Simulation summary

clean (0001) surface of ruthenium, reaction [C6H5N]H* + Ta(NtBu)(NMe2)3 → [C6H5N]Ta(NtBu)(NMe2)2* + HNMe2 (Ta(NtBu)(NMe2)3 = (tert-butylimido)tris(dimethylamido)tantalum) at a full inhibitor layer of aniline (bound by aniline → C6H6N* + ½ H2; 1.9 per nm²), 1.57 nm² cell, gas at 10 Pa by transition-state theory on optB88-vdW//r2SCAN+rVV10 (remark: not checked against measurements; with estimated vibrations) → log10 of the rate constant of the reaction from the adsorbed state in s⁻¹ (250 °C) 2.6
amorphous SiO2 with 4.1 OH per nm², reaction Ru(tmm)(CO)3 → Ru(tmm)(CO)2* + CO (Ru(tmm)(CO)3 = tricarbonyl(trimethylenemethane)ruthenium) at a full inhibitor layer of methanesulfonic acid (bound by MeSO3H + OH* → CH3SO3* + H2O; 3.4 per nm²), 1.45 nm² cell, gas at 10 Pa by transition-state theory on ωB97M-V//r2SCAN+rVV10 (remark: not checked against measurements; from a constrained structure, not a true saddle; one patch of a glass that a learned potential made; the constraint may raise the top; the slab has a lower form; with estimated vibrations) → log10 of the rate constant of the reaction from the adsorbed state in s⁻¹ (250 °C) -17.5
amorphous Si3N4 with 4.3 NH2 and 4.3 NH per 100 Å² of surface, reaction Mo(CO)6 → MoC6O6(NH2)* (in which the surface's Si-N bond parts, with what it took from the surface in brackets) at a full inhibitor layer of acetic acid (bound by AcOH + NH2* → C2H3O2* + NH3; 4.3 per nm²), less one molecule per cell,, 1.16 nm² cell, gas at 10 Pa by transition-state theory on HSE06-D3(BJ)//r2SCAN+rVV10 (remark: not checked against measurements; its edge-sharing tetrahedra may be unusually reactive; one patch of a glass that a learned potential made; the slab has a lower form; with estimated vibrations) → log10 of the rate constant of the reaction from the adsorbed state in s⁻¹ (250 °C) -2.5
amorphous HfO2 with 6.7×10¹⁴ OH/cm², reaction O-H* + HfCp2Cl2 → O-Hf(C5H5)Cl2* + CpH (HfCp2Cl2 = dichlorobis(cyclopentadienyl)hafnium) at a full inhibitor layer of butanethiol (bound by BuSH + OH* → C4H9S* + H2O; 3.3 per nm²), less one molecule per cell,, 1.19 nm² cell, gas at 10 Pa by transition-state theory on ωB97M-V//r2SCAN+rVV10 (remark: not checked against measurements; from a constrained structure, not a true saddle; one patch of a glass that a learned potential made; with estimated vibrations) → log10 of the rate constant of the reaction from the adsorbed state in s⁻¹ (250 °C) -0.2
clean (110) surface of molybdenum, reaction Mo(MeCp)(CO)2(NO) → O* + C8H7MoNO2* (Mo(MeCp)(CO)2(NO) = dicarbonyl(methylcyclopentadienyl)(nitrosyl)molybdenum) at a full inhibitor layer of acetylacetone (enol) (bound by Hacac → C5H7O2* + ½ H2; 3.3 per nm²), less one molecule per cell,, 1.54 nm² cell, gas at 10 Pa by transition-state theory on optB88-vdW//r2SCAN+rVV10 (remark: not checked against measurements; a spectator ligand has slipped on or left its metal; from a constrained structure, not a true saddle; with estimated vibrations) → log10 of the rate constant of the reaction from the adsorbed state in s⁻¹ (250 °C) 11.4
bare TiN(100) surface, reaction [C5H7O2]* + Ru(chd)(CO)3 → [C5H7O2]Ru(chd)(CO)2* + CO (Ru(chd)(CO)3 = tricarbonyl(1,3-cyclohexadiene)ruthenium) at a full inhibitor layer of acetylacetone (enol) (bound by Hacac → C5H7O2* + ½ H2; 3.4 per nm²), 1.78 nm² cell, gas at 10 Pa by transition-state theory on optB88-vdW//r2SCAN+rVV10 (remark: not checked against measurements; a structure isn't fully relaxed; from a constrained structure, not a true saddle; its electronic state is in doubt; with estimated vibrations) → log10 of the rate constant of the reaction from the adsorbed state in s⁻¹ (250 °C) -42.5
amorphous Al2O3 with 7.2×10¹⁴ OH/cm², reaction O-[C4H12NSi]* + Hf(NMe2)4 → O-Hf(NMe2)3* + [C4H12NSi]NMe2 (Hf(NMe2)4 = tetrakis(dimethylamido)hafnium) at a full inhibitor layer of bis(dimethylamino)dimethylsilane (bound by SiMe2(NMe2)2 + H* → SiC4H12N* + C2H7N; 1.8 per nm²), 1.11 nm² cell, gas at 10 Pa by transition-state theory on ωB97M-V//r2SCAN+rVV10 (remark: not checked against measurements; from a constrained structure, not a true saddle; one patch of a glass that a learned potential made; the slab has a lower form; with estimated vibrations) → log10 of the rate constant of the reaction from the adsorbed state in s⁻¹ (250 °C) -7.8
amorphous WO3 with 4.1 OH per nm² (a model of tungsten's native oxide), reaction O-H* + Hf(NMe2)4 → O-Hf(NMe2)3* + HNMe2 (Hf(NMe2)4 = tetrakis(dimethylamido)hafnium) at a full inhibitor layer of (dimethylamino)trimethylsilane (bound by SiMe3(NMe2) + H* → SiC3H9* + C2H7N; 2.7 per nm²), 1.46 nm² cell, gas at 10 Pa by transition-state theory on optB88-vdW//r2SCAN+rVV10 (remark: not checked against measurements; a surface atom is drawn up, over an unknown barrier; from a constrained structure, not a true saddle; one patch of a glass that a learned potential made; the true top may be higher; with estimated vibrations) → log10 of the rate constant of the reaction from the adsorbed state in s⁻¹ (250 °C) -21.2
clean (110) surface of tungsten, reaction WCl5 → WCl4* + Cl* at a full inhibitor layer of acetic acid (bound by AcOH → C2H3O2* + ½ H2; 7.4 per nm²), less one molecule per cell,, 1.48 nm² cell, gas at 10 Pa by transition-state theory on rev-vdW-DF2//r2SCAN+rVV10 (remark: not checked against measurements; each molecule is taken to wait as the bound ion; the adsorbed precursor is ionized, so this holds only at about one per cell; the inhibitors move aside, over an unknown barrier; with estimated vibrations) → log10 of the rate constant of the reaction from the adsorbed state in s⁻¹ (400 °C) -3.2
amorphous Si2N2O surface model with NH2, OH and NH groups at respective areal densities of 1.7, 3.4 and 3.4 nm⁻², reaction N-H* + GeH4 → N-GeH3* + H2, 1.18 nm² cell, gas at 10 Pa by transition-state theory on optB88-vdW//r2SCAN+rVV10 (remark: r2SCAN+rVV10 missed its lab check on sticking probabilities; its edge-sharing tetrahedra may be unusually reactive; one patch of a glass that a learned potential made; the slab has a lower form; with estimated vibrations) → log10 of the rate constant of the reaction from the adsorbed state in s⁻¹ (250 °C) -5.6
bare Si0.5Ge0.5(100), with buckled dimers (p(2×2)), reaction Si2H6 → SiH3* + SiH3*, 1.22 nm² cell, gas at 10 Pa by transition-state theory on rev-vdW-DF2//r2SCAN+rVV10 (remark: this method missed its lab check on sticking probabilities; a lower path may exist; one random arrangement of the alloy; with estimated vibrations) → log10 of the rate constant of the reaction from the adsorbed state in s⁻¹ (250 °C) 4.5
(0001) surface of wurtzite CoO bearing 5.7 bridging OH groups per square nanometre, representing cobalt native oxide, reaction [C2H3O2]* + HfCl4 → Cl* + [C2H3O2]HfCl3* at a full inhibitor layer of acetic acid (bound by AcOH + OH* → C2H3O2* + H2O; 5.7 per nm²), less one molecule per cell,, 1.40 nm² cell, gas at 10 Pa by transition-state theory on HSE06-D3(BJ)//r2SCAN+rVV10 (remark: not checked against measurements; from a constrained structure, not a true saddle; the constraint may raise the top; with estimated vibrations) → log10 of the rate constant of the reaction from the adsorbed state in s⁻¹ (250 °C) -3.2
clean (0001) surface of cobalt, reaction HfCl4 → HfCl3* + Cl* at a full inhibitor layer of ethanol (bound by EtOH → C2H5O* + ½ H2; 5.4 per nm²), less one molecule per cell,, 1.47 nm² cell, gas at 10 Pa by transition-state theory on optB88-vdW//r2SCAN+rVV10 (remark: not checked against measurements; from a constrained structure, not a true saddle; the inhibitors move aside, over an unknown barrier; the reference layer relaxed to a lower form; the top may be a constrained point on the way into the layer; with estimated vibrations) → log10 of the rate constant of the reaction from the adsorbed state in s⁻¹ (250 °C) 8.6
amorphous TiO2 with 4.1 OH per nm², reaction O-H* + Ru(C6H6)(chd) → O-Ru(chd)(C6H6·H)* (Ru(C6H6)(chd) = (benzene)(1,3-cyclohexadiene)ruthenium), 1.46 nm² cell, gas at 10 Pa by transition-state theory on optB88-vdW//r2SCAN+rVV10 (remark: r2SCAN+rVV10 missed its lab check on sticking probabilities; a lower path may exist; one patch of a glass that a learned potential made; with estimated vibrations) → log10 of the rate constant of the reaction from the adsorbed state in s⁻¹ (250 °C) 0.6
native copper oxide modeled as Cu2O(100) with 5.6 bridging OH nm⁻², reaction butanal → C4H7O* + H* (as an enolate), 1.43 nm² cell, gas at 10 Pa by transition-state theory on HSE06-D3(BJ)//r2SCAN+rVV10 (remark: r2SCAN+rVV10 missed its lab check on sticking probabilities; a lower path may exist; with estimated vibrations) → log10 of the rate constant of the reaction from the adsorbed state in s⁻¹ (250 °C) -4.6
amorphous Ta2O5 with 4.7×10¹⁴ OH/cm², reaction [C4H9S]* + Ru(tmm)(CO)3 → [C4H9S]Ru(tmm)(CO)2* + CO (Ru(tmm)(CO)3 = tricarbonyl(trimethylenemethane)ruthenium) at a full inhibitor layer of butanethiol (bound by BuSH + OH* → C4H9S* + H2O; 3.1 per nm²), 1.27 nm² cell, gas at 10 Pa by transition-state theory on optB88-vdW//r2SCAN+rVV10 (remark: not checked against measurements; an unconfirmed saddle; one patch of a glass that a learned potential made; the slab has a lower form; with estimated vibrations) → log10 of the rate constant of the reaction from the adsorbed state in s⁻¹ (250 °C) -5.1
clean (111) surface of copper, reaction HfCp(NMe2)3 → Hf(C5H5)(NMe2)2* + NMe2* (HfCp(NMe2)3 = (cyclopentadienyl)tris(dimethylamido)hafnium), 0.88 nm² cell, gas at 10 Pa by transition-state theory on optB88-vdW//r2SCAN+rVV10 (remark: r2SCAN+rVV10 missed its lab check on sticking probabilities; crowded by its periodic images) → log10 of the rate constant of the reaction from the adsorbed state in s⁻¹ (250 °C) 6.0
clean C54-TiSi2(001), reaction MoO2Cl2 → MoO2Cl* + Cl* at a full inhibitor layer of acetic acid (bound by AcOH → C2H3O2* + H*; 3.2 per nm²), less one molecule per cell,, 1.57 nm² cell, gas at 10 Pa by transition-state theory on optB88-vdW//r2SCAN+rVV10 (remark: not checked against measurements; the slab has a lower form; with estimated vibrations) → log10 of the rate constant of the reaction from the adsorbed state in s⁻¹ (400 °C) 12.7
amorphous MoO3 with 4.1 OH per nm² (a model of molybdenum's native oxide), reaction [C6H5N]H* + Hf(NMe2)4 → [C6H5N]Hf(NMe2)3* + HNMe2 (Hf(NMe2)4 = tetrakis(dimethylamido)hafnium) at a full inhibitor layer of aniline (bound by aniline + OH* → C6H6N* + H2O; 2.7 per nm²), less one molecule per cell,, 1.46 nm² cell, gas at 10 Pa by transition-state theory on optB88-vdW//r2SCAN+rVV10 (remark: not checked against measurements; a higher saddle may lie on the way; a structure isn't fully relaxed; from a constrained structure, not a true saddle; its electronic state is in doubt; one patch of a glass that a learned potential made; with estimated vibrations) → log10 of the rate constant of the reaction from the adsorbed state in s⁻¹ (250 °C) 1.8
hydroxylated monoclinic ZrO2(-111) with 4.5 bridging OH nm⁻², reaction Mo(CO)6 → MoC6O6* (in which its C bonds to the surface's O), 1.33 nm² cell, gas at 10 Pa by transition-state theory on HSE06-D3(BJ)//r2SCAN+rVV10 (remark: r2SCAN+rVV10 missed its lab check on sticking probabilities; with estimated vibrations) → log10 of the rate constant of the reaction from the adsorbed state in s⁻¹ (250 °C) 4.6